Computed values

clean wurtzite ZnO(10-10) slab, ordered monolayer of the phosphonic acid C12H24F3O3P (R-PO(OH)2 → RPO3H* + H*, R = 12,12,12-trifluorododecyl, H* on a surface anion), 3.98 molecules per nm², 2 per cell by rev-vdW-DF2 (remark: this kind of calculation missed its lab check; such changes were mostly too negative; protons moved, so the layer isn't quite the equation's product) => work function shift relative to the uncoated surface, from the vacuum potential step in the absence of band bending 0.72 eV